DFT results

According to r2SCAN-D4//PBE0-D3(BJ), the gas-phase reaction Si(NMe2)(OMe)3 → SiH(OMe)3 + MeN=CH2 (remark: not checked against measurements) has an enthalpy of reaction at 298 K of 170.2 kJ mol⁻¹.
According to PW6B95-D3(BJ)//ωB97X-D3(BJ), the gas-phase reaction Al(CH3)3 + cyclo[OSiH2OSiH2OSiH2OSiH2] → Al(OSiH2OSiH2OSiH2OSiH2CH3)(CH3)2 (second reactant: a molecular model of a siloxane ring of four Si; surface modeled: silica) (remark: not checked against measurements; the new group bends back onto the metal, which a surface may not allow) has a ΔH<sub>rxn</sub> at 298 K of -125.2 kJ mol⁻¹.
At the rev-vdW-DF2//PBE0-D3(BJ) level, the gas-phase reaction Al(CH3CH(CH2)CH3)2(iPr-amd) → AlH(CH3CH(CH2)CH3)(iPr-amd) + CH3C(CH2)CH3 (iPr-amd: N,N'-diisopropylacetamidinate) (remark: the same calculation in ωB97M-V missed its lab check) shows an enthalpy of reaction at 298 K of 95.1 kJ mol⁻¹.
According to ωB97M-V//PBE0-D3(BJ), the gas-phase reaction ZnH(OtBu) → ZnH(OH) + Me2C=CH2 (remark: not checked against measurements) has an enthalpy of reaction at 298 K of 55.9 kJ mol⁻¹, a free energy change ΔG for the reaction at 298 K, 1 bar of 6 kJ mol⁻¹, a free energy change ΔG for the reaction at 500 K, 1 bar of -29 kJ mol⁻¹ and a free energy change ΔG for the reaction at 700 K, 1 bar of -64 kJ mol⁻¹.
At the r2SCAN+rVV10//PBE0-D3(BJ) level, the gas-phase reaction CH3CH2CH2CH3 → CH3CH2CH2 + CH3 (remark: not checked against measurements) shows an enthalpy of reaction at 298 K of 338.3 kJ mol⁻¹.
According to PW6B95-D3(BJ)//ωB97X-D3(BJ), the gas-phase addition OsO4 + SiH4 → OsH(O)3(SiH3O) (remark: not checked against measurements; a species has a lower, rearranged form) has a ΔH<sub>rxn</sub> at 298 K of -10.2 kJ mol⁻¹.
According to PW6B95-D3(BJ)//ωB97X-D3(BJ), the addition reaction MoO<sub>2</sub>I<sub>2</sub> + HI → MoO(OH)I<sub>3</sub> in the gas phase (remark: not checked against measurements) has a ΔH<sub>rxn</sub> at 298 K of -6.5 kJ mol⁻¹.
According to r2SCAN-D4//PBE0-D3(BJ), the gas-phase reaction Hacac → CH3C(OH)CHCO + CH3 (Hacac: acetylacetone (enol)) has an enthalpy of reaction at 298 K of 349.2 kJ mol⁻¹.
According to ωB97M-V//PBE0-D3(BJ), the gas-phase reaction Mo(OiPr)4 → MoH(OiPr)3 + Me2CO (remark: not checked against measurements; a ground state's spin is unsure) has an enthalpy of reaction at 298 K of 105.5 kJ mol⁻¹, a free energy change ΔG for the reaction at 298 K, 1 bar of 48 kJ mol⁻¹, a free energy change ΔG for the reaction at 500 K, 1 bar of 7 kJ mol⁻¹ and a free energy change ΔG for the reaction at 700 K, 1 bar of -34 kJ mol⁻¹.
At the ωB97M-V//PBE0-D3(BJ) in PySCF level, the gas-phase reaction SbH2(OH) → SbH + H2O (remark: not checked against measurements) shows an enthalpy of reaction at 298 K of 82.2 kJ mol⁻¹.
At the ωB97M-V//PBE0-D3(BJ) level, the gas-phase reaction cyclo[C(CH2CH3)(SiH3)CHCHCHCH] → EtCp + SiH3 (remark: not checked against measurements) shows an enthalpy of reaction at 298 K of 282.2 kJ mol⁻¹.
According to ωB97M(2)//PBE0-D3(BJ), the gas-phase reaction Mg(vinyl)2 → MgH(vinyl) + C2H2 (remark: not checked against measurements) has an enthalpy of reaction at 298 K of 156.6 kJ mol⁻¹.
According to PBE0-D3(BJ), the gas-phase reaction GeH3(NHMe) → GeH4 + HN=CH2 (remark: not checked against measurements) has an enthalpy of reaction at 298 K of 111.2 kJ mol⁻¹ and a reaction entropy ΔS<sub>r</sub> (298 K, 1 bar) of 129 J/(mol K).
According to r2SCAN-D4//PBE0-D3(BJ), the gas-phase reaction PbEt2 → PbHEt + C2H4 (remark: not checked against measurements) has an enthalpy of reaction at 298 K of 107.6 kJ mol⁻¹.
At the PW6B95-D3(BJ)//ωB97X-D3(BJ) level, the oxidative addition reaction Rh(acac)(g) + SiH<sub>2</sub>Cl<sub>2</sub>(g) → Rh(SiH<sub>2</sub>Cl)(acac)Cl(g) (acac: acetylacetonate) (remark: the same calculation in ωB97M-V missed its lab check on transition metals' reaction enthalpies; a ground state's spin is unsure) shows a ΔH<sub>rxn</sub> at 298 K of -156.0 kJ mol⁻¹.
At the r2SCAN-D4//PBE0-D3(BJ) level, the gas-phase reaction Mo(acac)3 → Mo(CH3C(O)CHC(CH2)O)(acac)2 + H (acac: acetylacetonate) (remark: not checked against measurements) shows an enthalpy of reaction at 298 K of 328.4 kJ mol⁻¹.
According to PBE0-D3(BJ)//ωB97X-D3(BJ), the addition reaction RuOF<sub>4</sub> + HCl → Ru(OH)ClF<sub>4</sub> in the gas phase (remark: not checked against measurements; spin-contaminated) has a ΔH<sub>rxn</sub> at 298 K of 26.3 kJ mol⁻¹.
According to r2SCAN-D4//ωB97X-D3(BJ), the gas-phase ligand exchange Pt(MeCp)(CH3)3 + BCl3 → Pt(MeCp)(CH3)2Cl + BCl2CH3 (remark: not checked against measurements) has a ΔH<sub>rxn</sub> at 298 K of -16.2 kJ mol⁻¹.
According to PBE0-D3(BJ), the gas-phase reaction Al(MeCp)(CH3)2 → AlH(CH3)2 + cyclo[C(CH2)CHCHCHCH] (remark: the same calculation in ωB97M-V missed its lab check) has an enthalpy of reaction at 298 K of 208.9 kJ mol⁻¹ and a reaction entropy ΔS at T = 298 K and p = 1 bar of 168 J/(mol K).
At the r2SCAN-D4//PBE0-D3(BJ) level, the gas-phase reaction Rh(CH2CHCH2)(CO)2 → Rh(CH2CHCH2)(CO) + CO (remark: not checked against measurements) shows an enthalpy of reaction at 298 K of 212.8 kJ mol⁻¹.
According to CCSD(T)//PBE0-D3(BJ), the gas-phase reaction Al(CH3CH(CH2)CH3)2Cl → Al(CH3CH(CH2)CH3)(CH3CHCH2)Cl + CH3 (remark: not checked against measurements) has an enthalpy of reaction at 298 K of 325.6 kJ mol⁻¹.
According to CCSD(T)//PBE0-D3(BJ), the gas-phase reaction ZnBr2 + NH3 → ZnBr(NH2) + HBr (remark: not checked against measurements) has an enthalpy of reaction at 298 K of 114.2 kJ mol⁻¹.
At the r2SCAN-D4//ωB97X-D3(BJ) level, IrH(acac)(NH<sub>2</sub>) formation from Ir(acac) and NH<sub>3</sub> via gas-phase oxidative addition (acac: acetylacetonate) (remark: the same calculation in ωB97M-V missed its lab check on transition metals' reaction enthalpies) shows a ΔH<sub>rxn</sub> at 298 K of -218.8 kJ mol⁻¹.
According to PBE0-D3(BJ), the gas-phase reaction Mg(OiPr)2 + H2O → Mg(OH)(OiPr) + iPrOH (remark: not checked against measurements) has an enthalpy of reaction at 298 K of 2.3 kJ mol⁻¹ and a reaction entropy ΔS<sub>r</sub> (298 K, 1 bar) of 34 J/(mol K).